First-principles data

1. N2H4* → NH2NH* + H* on Ru(0001) precovered with 5.9 NH/nm², slab area 1.02 × 10⁻¹⁴ cm² per cell: harmonic transition-state theory on RPBE//rev-vdW-DF2 (remark: any barrier to entering the layer is left out) decadic logarithm of the reactive sticking coefficient at 300 °C in the absence of blocking by the layer -7.0
2. surface reaction SiH₄_ads → SiH₃_ads + H_ads on Mo(110) with 2.9 × 10¹⁴ cm⁻² of preadsorbed (CH₃)₃CN, in-plane cell area 1.75 nm²: harmonic transition-state theory on rev-vdW-DF2 (remark: this method missed its lab check on clean surfaces' barriers) decadic logarithm of the reactive sticking coefficient at 300 °C in the absence of blocking by the layer 0.0